rMS-RPBEl gives substitutional Na on the Ta site (Na_Ta) (13-fold site) in Ta2Se (tantalum selenide) (P4/nmm, tetragonal) (substituted fraction x = 1/16) (remark: doubtful: it includes the strain energy of another functional's geometry) a substitution energy E_sub of 0.83 eV.

r2SCAN+SOC gives S substituting for N (next to 2 Hf, 2 Nb and 2 Ti) in HfTi2NbN4 (Cmmm) (1 in 16) (remark: doubtful: it includes the strain energy of another functional's geometry) a substitution energy E_sub of 2.66 eV.

r2SCAN predicts that substitutional Sb on the Te site (Sb_Te) (site 2 of 5) in Pb2Sn8Se5Te5 (P1, triclinic) (substituted fraction x = 1/10) has a substitution energy E_sub of 0.68 eV.

r2SCAN+rVV10 predicts that substitutional In on the Mg site (In_Mg) (13-fold site) in intermetallic Mg3RhAg2 (P4/mmm, tetragonal) (substituted fraction x = 1/12) has a substitution energy E_sub of -0.19 eV.